Task: estimate the DFT-r2SCAN result for Ag4BaSb2 [R-3m].
Answer: density of states within about 0.2 eV of the Fermi level 0.130 states/eV per atom